Relaxed structures from a DFT study of Zn on Sn's site next to a vacancy of O in SnO2 (P42/mnm)

They can include metastable forms and reference structures, such as a clean host or a free molecule. Learned potentials proposed many of the starting structures, and made any amorphous part.

A periodic cell (O79Sn39Zn, charge +2), relaxed in HSEsol:
119
Lattice="9.4363 -4.7181 -6.3447 -4.7181 -9.4363 6.3447 -9.4363 4.7181 -6.3447" pbc="T T T"
O 1.389 -3.204 -9.569
O -1.37 -1.452 -9.551
O -3.267 1.447 -9.512
O 3.78 -3.789 -7.955
O -3.751 -0.924 -7.968
O 0.877 -0.862 -7.962
O -3.839 -5.732 -7.916
O -0.917 -3.843 -7.926
Sn -2.333 -2.385 -7.938
Sn 2.323 -2.338 -7.94
O -5.622 0.895 -7.904
O -1.563 -6.288 -6.37
Sn -4.722 -4.728 -6.358
Sn 0.001 -4.74 -6.351
Zn 8.817 -4.536 -6.406
O -6.109 -1.483 -6.352
Sn -4.64 -0.077 -6.363
O 3.265 -6.143 -6.347
Sn 4.7 -4.695 -6.343
O -3.257 -3.308 -6.349
O 6.178 -3.282 -6.334
O 1.408 -3.247 -6.344
O -1.421 -1.482 -6.347
Sn -0.007 -0.011 -6.305
O -3.327 1.472 -6.341
O -8.036 1.576 -6.318
O -0.995 -8.499 -4.78
Sn -7.082 -7.053 -4.753
Sn 2.375 -7.07 -4.755
Sn 7.058 -7.094 -4.775
O -3.822 -5.711 -4.77
O 0.892 -5.641 -4.752
O 5.634 -5.621 -4.76
O -0.942 -3.888 -4.759
O -5.618 -3.826 -4.763
O 3.774 -3.792 -4.754
Sn -7.055 -2.361 -4.767
Sn -2.332 -2.397 -4.75
Sn 2.354 -2.326 -4.757
O -8.469 -0.875 -4.766
O -5.588 0.78 -4.77
Sn -6.914 2.187 -4.761
O -5.564 -8.469 -4.698
O 3.809 -8.503 -4.75
O -3.739 -0.943 -4.746
O 0.899 -0.898 -4.723
Sn -2.262 -6.954 -4.628
O -1.541 -10.827 -3.236
Sn 4.718 -9.455 -3.179
Sn -0.027 -9.407 -3.182
O -3.255 -8.031 -3.201
O 1.414 -7.964 -3.175
O 6.185 -8.011 -3.167
O -6.176 -6.156 -3.156
O 3.271 -6.147 -3.169
Sn -9.422 -4.695 -3.198
Sn -4.729 -4.718 -3.164
Sn 4.718 -4.709 -3.181
O -7.984 -3.259 -3.184
O -3.261 -3.301 -3.165
O -10.883 -1.471 -3.172
O -6.138 -1.458 -3.171
Sn -9.451 -0.024 -3.183
O -3.371 1.506 -3.203
Sn -4.872 -9.278 -3.053
O -1.401 -6.13 -3.074
Sn 0.056 -4.678 -3.141
O 1.414 -3.159 -3.116
O -1.376 -1.504 -3.15
Sn -4.668 -0.05 -3.149
Sn -11.847 -2.46 -1.664
Sn 2.302 -11.753 -1.615
O 0.857 -10.341 -1.599
O -0.945 -8.519 -1.597
O 3.817 -8.532 -1.599
Sn 2.369 -7.08 -1.589
Sn -7.136 -7.025 -1.567
O -3.829 -5.665 -1.591
O -8.56 -5.608 -1.586
O 0.98 -5.577 -1.56
O -10.335 -3.793 -1.611
O -5.644 -3.805 -1.587
O -0.901 -3.812 -1.575
Sn -7.067 -2.354 -1.589
Sn -2.35 -2.38 -1.564
Sn 2.447 -2.324 -1.561
O -8.525 -0.915 -1.589
O -3.781 -0.913 -1.559
O -5.694 -8.461 -1.478
Sn -2.378 -7.083 -1.546
O -12.822 -4.202 -0.636
O -1.479 -10.854 -0.018
O 3.268 -10.891 -0.009
Sn -0.017 -9.415 -0.006
O -3.29 -7.999 0.007
O 1.444 -7.985 -0.006
O -1.423 -6.163 -0.004
O -6.218 -6.116 0.01
Sn -9.439 -4.671 -0.005
Sn -4.741 -4.717 0.002
Sn 0.004 -4.697 0.009
O -3.296 -3.301 -0.006
O -8.006 -3.242 0.004
O -1.409 -1.536 0.018
O -10.863 -6.157 0.065
O 0.91 -10.341 1.567
O -5.701 -8.52 1.558
O -0.924 -8.512 1.576
Sn -7.119 -7.051 1.581
Sn -2.355 -7.052 1.562
O -8.569 -5.594 1.584
O -3.811 -5.628 1.575
O -0.937 -3.836 1.596
O -3.327 -7.966 3.077
O -6.214 -6.115 3.147
O -1.401 -10.885 3.169
Sn -4.795 -9.368 3.157
O -5.795 -8.494 4.615
O -3.554 -10.016 4.777

A periodic cell (O79Sn39Zn, charge +1, net moment 1 μB), relaxed in HSEsol:
119
Lattice="9.4363 -4.7181 -6.3447 -4.7181 -9.4363 6.3447 -9.4363 4.7181 -6.3447" pbc="T T T"
O 0.89 -0.909 -11.093
O 1.36 -3.265 -9.493
O -3.296 1.452 -9.514
O -1.393 -1.514 -9.449
O -3.79 -5.661 -7.934
O 3.789 -3.828 -7.916
Sn 2.33 -2.391 -7.895
Sn -2.523 -2.186 -7.918
O 0.928 -0.892 -7.929
O -3.876 -0.803 -7.918
O -5.695 0.948 -7.946
O -3.202 -3.301 -6.377
O -6.122 -1.466 -6.351
O -1.42 -1.487 -6.375
Sn -4.726 -9.415 -6.339
O -3.267 -7.998 -6.338
O 3.285 -6.187 -6.346
O -1.433 -6.099 -6.349
Zn 0.266 -4.98 -6.281
Sn -4.688 -4.766 -6.35
Sn 4.733 -4.755 -6.341
O 1.351 -3.259 -6.349
O 6.162 -3.298 -6.339
Sn -4.811 0.088 -6.33
O -8.004 1.463 -6.344
O -3.305 1.462 -6.342
O -8.45 -0.978 -4.876
Sn -7.086 -7.084 -4.756
Sn -2.31 -7.058 -4.785
O -3.777 -5.636 -4.756
O -5.567 -3.817 -4.77
O -0.914 -3.798 -4.766
O 3.778 -3.813 -4.791
Sn -7.018 -2.423 -4.78
Sn 2.317 -2.374 -4.793
Sn -2.415 -2.289 -4.762
O -3.836 -0.875 -4.786
O 0.901 -0.897 -4.757
O -5.659 -8.544 -4.738
O -0.899 -8.525 -4.75
O 3.853 -8.519 -4.743
Sn 2.384 -7.11 -4.74
Sn 7.115 -7.102 -4.74
O 0.983 -5.696 -4.654
O 5.654 -5.653 -4.723
O -5.692 0.93 -4.72
Sn -7.108 2.392 -4.748
Sn -9.265 -0.165 -3.295
Sn -0.003 -9.457 -3.164
Sn 4.734 -9.467 -3.164
Sn -4.697 -9.412 -3.159
O 1.49 -8.056 -3.151
O -3.257 -7.971 -3.185
O -6.156 -6.169 -3.173
O 3.318 -6.192 -3.152
O -1.442 -6.125 -3.18
Sn -9.44 -4.731 -3.179
Sn -4.697 -4.741 -3.168
Sn 4.662 -4.668 -3.197
O -7.981 -3.283 -3.189
O -3.25 -3.28 -3.194
O 1.4 -3.251 -3.188
O -6.161 -1.451 -3.189
O -10.867 -1.374 -3.154
O -1.436 -1.439 -3.195
Sn -4.73 0.005 -3.157
O -3.283 1.435 -3.175
O -1.474 -10.896 -3.148
O 6.256 -8.043 -3.104
Sn 0.084 -4.793 -3.147
Sn 2.345 -11.805 -1.583
O 0.897 -10.381 -1.581
O -5.66 -8.536 -1.58
O -0.897 -8.507 -1.588
O 3.868 -8.522 -1.577
Sn -7.085 -7.07 -1.584
Sn -2.345 -7.075 -1.592
Sn 2.39 -7.114 -1.582
O 0.954 -5.664 -1.554
O -8.527 -5.636 -1.589
O -3.786 -5.633 -1.581
O -10.334 -3.802 -1.591
O -5.609 -3.802 -1.594
O -0.891 -3.813 -1.618
Sn -7.072 -2.369 -1.592
Sn -2.333 -2.368 -1.59
Sn -11.747 -2.344 -1.554
Sn 2.329 -2.316 -1.597
O -8.52 -0.908 -1.646
O -3.789 -0.935 -1.594
O 0.896 -0.894 -1.588
O -1.454 -10.872 0.003
O 3.278 -10.897 0.003
Sn -4.698 -9.423 -0.003
Sn -0.003 -9.443 0
O 1.495 -8.054 -0.008
O -3.268 -7.977 0
O -10.892 -6.15 0.004
O -6.159 -6.159 0.002
O -1.435 -6.151 -0.002
Sn -9.43 -4.719 0.002
Sn -4.704 -4.72 0
Sn 0 -4.705 -0.033
O -7.976 -3.285 -0.002
O -3.233 -3.292 0.011
O -1.42 -1.466 0.013
O 0.913 -10.358 1.585
O -5.649 -8.526 1.573
O -0.894 -8.493 1.587
Sn -7.083 -7.075 1.586
Sn -2.346 -7.068 1.589
O -8.531 -5.646 1.59
O -3.782 -5.629 1.591
O -0.868 -3.843 1.616
O -1.466 -10.881 3.145
Sn -4.711 -9.403 3.169
O -3.245 -7.967 3.184
O -6.162 -6.173 3.176
O -5.647 -8.524 4.757

A periodic cell (O79Sn39Zn), relaxed in HSEsol:
119
Lattice="9.4363 -4.7181 -6.3447 -4.7181 -9.4363 6.3447 -9.4363 4.7181 -6.3447" pbc="T T T"
O 0.908 -0.894 -11.104
O 1.446 -3.261 -9.525
O -1.453 -1.415 -9.52
O -3.269 1.425 -9.511
O -5.662 0.913 -7.967
O -3.796 -5.628 -7.934
O -0.902 -3.809 -7.94
O 3.783 -3.805 -7.899
Sn -2.3 -2.408 -7.932
Sn 2.297 -2.383 -7.898
O -3.787 -0.937 -7.899
O 0.901 -0.893 -7.934
Zn 0.145 -4.862 -6.473
O -3.278 -7.998 -6.36
O 6.162 -3.29 -6.353
Sn -4.771 0.049 -6.372
O 3.285 -6.18 -6.341
O -1.451 -6.126 -6.318
Sn -4.693 -4.752 -6.334
Sn 4.726 -4.743 -6.347
O -3.215 -3.303 -6.289
O 1.393 -3.253 -6.315
O -6.134 -1.462 -6.334
O -1.416 -1.484 -6.293
O -7.996 1.456 -6.346
O -3.291 1.452 -6.347
O -5.641 -8.517 -4.764
O 3.796 -8.51 -4.754
Sn -7.091 -7.086 -4.761
Sn -2.329 -7.07 -4.786
Sn 2.332 -7.054 -4.761
Sn 7.093 -7.079 -4.76
O 5.648 -5.649 -4.768
O -5.594 -3.793 -4.766
Sn -7.077 -2.365 -4.751
Sn 2.355 -2.394 -4.786
Sn -2.518 -2.192 -4.77
O 0.943 -0.89 -4.754
O -3.867 -0.809 -4.757
O -5.665 0.946 -4.766
O -0.911 -8.53 -4.75
O -3.811 -5.662 -4.745
O 0.876 -5.59 -4.735
O 3.816 -3.829 -4.749
O -8.514 -0.919 -4.742
Sn -7.09 2.393 -4.748
Sn -4.72 -9.413 -3.172
Sn -0.009 -9.447 -3.164
Sn 4.733 -9.441 -3.183
O -3.256 -7.971 -3.18
O 1.432 -7.978 -3.16
O 6.151 -7.978 -3.179
O -6.169 -6.167 -3.174
O 3.262 -6.162 -3.157
O -1.442 -6.096 -3.185
Sn 4.745 -4.753 -3.171
Sn -9.442 -4.731 -3.176
Sn -4.721 -4.733 -3.18
O -7.949 -3.339 -3.189
O -3.186 -3.324 -3.235
O 1.373 -3.271 -3.187
O -6.115 -1.47 -3.189
O -1.386 -1.522 -3.238
O -10.882 -1.44 -3.186
Sn -4.779 0.057 -3.15
O -3.296 1.458 -3.173
O -1.455 -10.882 -3.14
Sn 0.166 -4.883 -3.054
Sn -9.432 0.003 -3.126
O -8.466 -0.97 -1.681
Sn 2.356 -11.797 -1.589
O 0.928 -10.341 -1.585
O -5.638 -8.519 -1.57
O -0.902 -8.489 -1.586
O 3.845 -8.538 -1.573
Sn -7.081 -7.077 -1.585
Sn -2.359 -7.062 -1.586
Sn 2.409 -7.138 -1.563
O -8.532 -5.648 -1.587
O -3.799 -5.622 -1.589
O -10.343 -3.807 -1.593
O -5.604 -3.788 -1.6
O -0.868 -3.846 -1.61
Sn -7.077 -2.366 -1.601
Sn -2.323 -2.383 -1.604
Sn -11.746 -2.314 -1.562
Sn 2.341 -2.346 -1.593
O -3.782 -0.927 -1.622
O 0.897 -0.922 -1.595
O 0.98 -5.693 -1.466
Sn 4.717 -14.14 -0.008
O -1.442 -10.874 -0.009
O 3.276 -10.892 0
Sn -4.702 -9.434 0.008
Sn -0.007 -9.442 0
O -3.275 -7.979 0.001
O 1.475 -8.034 0.015
O -10.887 -6.154 -0.008
O -6.165 -6.155 -0.001
O -1.443 -6.152 0.002
Sn -9.435 -4.714 -0.002
Sn -4.723 -4.704 0.002
O -7.982 -3.285 0.004
O -3.248 -3.284 -0.019
O -1.423 -1.46 -0.02
Sn 0.001 -4.711 0.054
O 0.897 -10.379 1.584
O -5.658 -8.536 1.586
O -0.91 -8.52 1.587
Sn -7.084 -7.069 1.585
Sn -2.355 -7.077 1.595
O -8.527 -5.635 1.589
O -3.803 -5.631 1.574
O -0.91 -3.794 1.604
O -1.465 -10.899 3.159
Sn -4.691 -9.419 3.163
O -3.269 -7.971 3.192
O -6.157 -6.164 3.171
O -5.662 -8.55 4.737
